[HISS] O interstitial in amorphous InGaZnO₄, at a site where it rests at charge 0 as a peroxide ion, with O bonded to Ga at 2.05 Å, and O bonded to In at 2.15 Å, In at 2.21 Å, In at 2.65 Å (remark: a learned potential made the glass; not checked against measurements, and a related check on crystals missed; a single hole may be bound too weakly; one site in one model; includes a lasting rearrangement of the glass): transition level below conduction band (-1/-2) = 1.83 eV, transition level above valence band (-1/-2) = 1.60 eV